[rVV10] NbS2 in R-3m: volume per atom = 20.4 Å3/atom
[r²SCAN+rVV10] TaMnSe5 in P21/m, spins ferromagnetic: volume per atom = 21.9 Å3/atom
[PBEsol] Ta6MoW4Co in Imm2: volume per atom = 16.1 Å3/atom
[HSE06+D3] C18H12Br4 in P-1, +1.2% (001) biaxial strain: volume per atom = 13.4 Å3/atom
[PBEsol] SrAg4Zn in P-6m2, +3% (0001) biaxial strain: volume per atom = 21.1 Å3/atom
[MS0] TiGeO4 in I-4m2: volume per atom = 11.1 Å3/atom
[r²SCAN] NaLiBeGeSe4 in I-4, +1% uniaxial strain along [001]: volume per atom = 23.1 Å3/atom
[PET-OMat-S (machine-learned potential)] W2Ru7Co in P3m1: volume per atom = 14.0 Å3/atom